Simulation summary

formula, symmetry, case, functional, remark, result
NiZn2Cu3Na3O6, #157, -, r²SCAN, "doubtful: the average over energy may be far from the value at the Fermi level itself, and can even change the other way", density of states within about 0.4 eV of the Fermi energy 0.325 states/eV per atom
C8H12S4, #2, under 4.5 GPa, r²SCAN+D4, -, theoretical min. direct gap 1.656 eV
MnAu9Cu2, P4/mmm, -, OFR2, -, density of states within about 0.4 eV of the Fermi energy 0.349 states/eV per atom; spin polarization near E_F -21.02 %; max. atomic spin moment m_s 4.196 μ_B
α-NbO2, I41/a, -, MACE-MPA-0 (machine-learned potential), without LO-TO splitting, highest optical phonon frequency at Γ 627 cm^-1
NiCd5O6, #157, -, SevenNet-l3i5 (machine-learned potential), -, volume per atom 16 A^3/atom
MnMg5S6, #12, -, PET-OMat-S (machine-learned potential), -, Hill shear modulus 49.03 GPa; Young's modulus E in the Hill approximation 118.5 GPa; ν_H 0.208; polycrystalline P-wave velocity 6.810 km/s; v_t (polycrystal) 4.134 km/s; Debye temperature derived from elastic moduli 520.9 K
ZnHgMg2Te4, #6, -, MN12-SX, -, theoretical band gap 1.5 eV
SnCr6Si, #147, -, GGA-PBEsol, -, volume per atom 12 A^3/atom
CdZnNaKSbP, #156, -, r²SCAN, -, m_e* 0.09 m0
Ge2O3H2, #148, -, HSE06+D3, -, volume per atom 14 A^3/atom
Fe8Co4GaGe3, P-43m, -, PBEsol+DMFT, -, largest screened d-shell local moment in the paramagnetic phase 2.492 μ_B; maximum instantaneous local moment of a d shell 2.714 μ_B
GaNi2Y, #194, biaxially strained by -4.5% in the (0001) plane, TPSS, -, density of states within about 0.2 eV of the Fermi energy 0.623 states/eV per atom
Ni14CoPt, #38, -, r²SCAN, -, density of states within about 0.4 eV of the Fermi energy 1.112 states/eV per atom; spin polarization near E_F -74.62 %; max. atomic spin moment m_s 2.039 μ_B
FrRb2Ag3Sb2, R-3m, -, r²SCAN, -, directional harmonic mean hole mass ⟨1/m_h*⟩⁻¹ 0.636 m0; Hill shear modulus 9.67 GPa; Young's modulus E in the Hill approximation 24.87 GPa; elastic modulus C11 30.68 GPa; elastic modulus C12 11.94 GPa
RhPbNaH6, #216, -, SCAN, -, volume per atom 11 A^3/atom
IrTi4Al5, P4/mmm, -, r²SCAN, -, compression modulus 134 GPa